the aqueous cleavage of the Si-O bond of Si-OH at a corner of the cube Si8O12, whose other corners bear H (a cluster model of SiO2) by HF (explicit solvation by 3 further H2O, 1 mol dm⁻³ etchant, by an associative mechanism) was studied in PBE0-D3(BJ)/SMD//B3LYP-D4 (remark: this method missed its lab check; in ωB97M-V/SMD it lies below a neighboring minimum, so is no barrier from that side), where its Gibbs energy of the third transition state relative to the separated reactants (Si-O breaks, 25 °C) equals 51.7 kJ/mol.
the aqueous cleavage of the Si-O bond of Si(OH)3-OSn(OH)3 (a cluster model of a silicate of Sn) by water (helped by H3PO4) (3 further explicit waters, etchant at 1 mol/L, associative path) was studied in ωB97M-V/C-PCM//B3LYP-D4 (remark: this method missed its lab check; in ωB97M-V/SMD it lies below a neighboring minimum, so is no barrier from that side; includes the metal's uptake of water; the metal may hold too few waters; forms with a further bridge, which can be much lower, were left out), where its Gibbs energy of the third transition state relative to the separated reactants (H transfer, 25 °C) equals 1.0 kJ/mol.
Within LC-ωPBE-D3(BJ)/SMD//B3LYP-D4, the aqueous cleavage of the Si-Si bond of SiHF-Si on an edge of a ten-atom cage cut from silicon and capped with H, as on a (100) face (a cluster model of silicon) by F⁻ with NH4⁺ (3 further explicit waters, etchant at 1 mol/L, its parts already together, associative path) (remark: this method missed its lab check; in ωB97M-V/SMD it lies below a neighboring minimum, so is no barrier from that side) is found to have a Gibbs energy of the third transition state relative to the separated reactants (Si-O forms, 25 °C) of 79.5 kJ/mol.
the aqueous oxidation of the Si-Si bond of SiF3-SiH3 (a cluster model of silicon) by HO2⁻ (3 further explicit waters, etchant at 1 mol/L, multistep oxidation) was studied in DLPNO-CCSD(T)/CBS//B3LYP-D4 plus ωB97M-V/SMD solvation (remark: this method missed its lab check; in ωB97M-V/SMD it lies below a neighboring minimum, so is no barrier from that side), where its Gibbs energy of the third transition state relative to the separated reactants (Si-O breaks, 25 °C) equals -28.1 kJ/mol.
Within ωB97M-V/C-PCM//B3LYP-D4, the Si etch reaction in which HF(aq) and H<sub>3</sub>O⁺(aq) cleave the Si-Si bond of the model cluster SiH(OH)<sub>2</sub>-SiH<sub>3</sub> (3 additional explicit water molecules, 1 M preassociated etchant, associative pathway) (remark: this method missed its lab check; in ωB97M-V/SMD it lies below a neighboring minimum, so is no barrier from that side) is found to have a Gibbs energy of the third transition state relative to the separated reactants (3 H transfers, 25 °C) of 82.5 kJ/mol.
the aqueous cleavage of the Si-N bond of Si(NH2)(OH)2-N(SiH3)2 (a cluster model of silicon nitride) by OH⁻ with N(CH3)4⁺ (3 further explicit waters, etchant at 1 mol/L, its parts already together, associative path) was studied in LC-ωPBE-D3(BJ)/SMD//B3LYP-D4 (remark: this method missed its lab check; in ωB97M-V/SMD it lies below a neighboring minimum, so is no barrier from that side), where its Gibbs energy of the third transition state relative to the separated reactants (H transfer, 25 °C) equals 3.5 kJ/mol.
the aqueous cleavage of the Ge-O bond of GeH3-OH by HF (3 further explicit waters, etchant at 1 mol/L, associative path) was studied in ωB97M-V/SMD//B3LYP-D4 (remark: this method missed its lab check; no saddle was found, so a constrained structure stands in for it), where its Gibbs energy of the third transition state relative to the separated reactants (Ge-O breaks, 25 °C) equals 13.8 kJ/mol.
Within ωB97M-V/SMD//B3LYP-D4, the aqueous cleavage of the Ge-Se bond of GeH2(OH)-SeGeH3 (a cluster model of GeSe) by acid hydrolysis with H3O⁺ (3 further explicit waters, etchant at 1 mol/L, associative path) (remark: this method missed its lab check; in ωB97M-V/SMD it lies below a neighboring minimum, so is no barrier from that side; probably too high, as the hydronium must stay beside the bond) is found to have a Gibbs energy of the third transition state relative to the separated reactants (Ge-Se breaks and H transfer, 25 °C) of 68.4 kJ/mol.
wet-chemical oxidation of the Ge–Ge bond in the germanium model GeH<sub>2</sub>(OH)-GeH<sub>3</sub> with aqueous H<sub>2</sub>SO<sub>5</sub> as the oxidant (3 additional explicit water molecules, 1 M preassociated etchant, stepwise oxidation) was studied in ωB97M-V/C-PCM//B3LYP-D4 (remark: this method missed its lab check; probably too high, as this functional overestimates saddles with a long O-O bond), where its Gibbs energy of the third transition state relative to the separated reactants (2 Ge-O bonds form, Ge-Ge breaks, O-O breaks and H transfer, 25 °C) equals 131.2 kJ/mol.
the aqueous Si-Si cleavage reaction between HF and the Si(OH)<sub>3</sub>-SiH(SiH<sub>3</sub>)<sub>2</sub> cluster model of silicon (explicit solvation by 3 further H2O, 1 mol dm⁻³ etchant, by an associative mechanism) was studied in ωB97M-V/SMD//B3LYP-D4 (remark: this method missed its lab check; in ωB97M-V/SMD it lies below a neighboring minimum, so is no barrier from that side), where its Gibbs energy of the third transition state relative to the separated reactants (H transfer, 25 °C) equals 33.9 kJ/mol.
Within ωB97M-V/C-PCM//B3LYP-D4, NH<sub>3</sub>-assisted hydrolysis of the Si–H bond of the silicon cluster model Si(SiH<sub>3</sub>)<sub>2</sub>(OH)-H in aqueous solution (explicit solvation by 3 further H2O, 1 mol dm⁻³ etchant, by an associative mechanism) (remark: this method missed its lab check; in ωB97M-V/SMD it lies below a neighboring minimum, so is no barrier from that side) is found to have a Gibbs energy of the third transition state relative to the separated reactants (H transfer, 25 °C) of 65.1 kJ/mol.
Within ωB97M-V/C-PCM//B3LYP-D4, the aqueous cleavage of the Si-O bond of Si(OH)2F-OSiH3 (a cluster model of SiO2) by H3PO4 (1 further explicit water, etchant at 1 mol/L, associative path) (remark: this method missed its lab check; in ωB97M-V/SMD it lies below a neighboring minimum, so is no barrier from that side) is found to have a Gibbs energy of the third transition state relative to the separated reactants (Si-O breaks, 25 °C) of 49.3 kJ/mol.
aqueous-phase scission of the aluminum–phosphorus bond in Al(OH)<sub>2</sub>(H<sub>2</sub>O)-PH<sub>2</sub> (a molecular model for AlP) by HF (microsolvated by 3 extra waters, 1 mol/L etchant, metal binds the entering ligand first) was studied in DLPNO-CCSD(T)/CBS//B3LYP-D4 plus ωB97M-V/SMD solvation (remark: this method missed its lab check; no saddle was found, so a constrained structure stands in for it; includes the metal's uptake of water; the metal may hold too few waters), where its Gibbs energy of the third transition state relative to the separated reactants (Al-P breaks, 25 °C) equals -99.9 kJ/mol.
the aqueous cleavage of the Si-C bond of SiF3-C≡CH (a cluster model of a low-k film, as made or after a plasma) by OH⁻ (explicit solvation by 3 further H2O, 1 mol dm⁻³ etchant, by an associative mechanism) was studied in ωB97M-V/SMD//B3LYP-D4 (remark: this method missed its lab check; in ωB97M-V/SMD it lies below a neighboring minimum, so is no barrier from that side), where its Gibbs energy of the third transition state relative to the separated reactants (2 H transfers, 25 °C) equals -18.8 kJ/mol.
the aqueous cleavage of the Si-O bond of SiF3-OSi(OH)3 (a cluster model of SiO2) by HF (4 further explicit waters, etchant at 1 mol/L, associative path) was studied in PBE0-D3(BJ)/SMD//B3LYP-D4 (remark: this method missed its lab check; in ωB97M-V/SMD it lies below a neighboring minimum, so is no barrier from that side), where its Gibbs energy of the third transition state relative to the separated reactants (H transfer, 25 °C) equals 4.2 kJ/mol.
Within PBE0-D3(BJ)/SMD//B3LYP-D4, aqueous-phase scission of the yttrium–oxygen bond in Y(OH)F(H<sub>2</sub>O)-OY(OH)<sub>2</sub>(H<sub>2</sub>O) (a molecular model for Y<sub>2</sub>O<sub>3</sub>) by the HF<sub>2</sub>⁻ ion (microsolvated by 3 extra waters, 1 mol/L etchant, metal binds the entering ligand first) (remark: this method missed its lab check; includes the metal's uptake of water; the metal may hold too few waters; forms with a further bridge, which can be much lower, were left out) is found to have a Gibbs energy of the third transition state relative to the separated reactants (Y-O forms and Y-O breaks, 25 °C) of -71.8 kJ/mol.